First-principles data

A neutral vacancy on the Si sublattice in β-Si$_3$N$_4$ (28-atom cell) was studied in DFT (PBEsol) (remark: doubtful: the moment doesn't fit the electron count, so bands are partly filled on this k-mesh), where its computed max. energy gap near E$_F$ equals 3.438 eV and its computed gap between the highest occupied and lowest unoccupied levels equals 0.000 eV. Experimentally, undoped Si3N4 (amorphous) has a band gap of 5.0 eV (approximate value).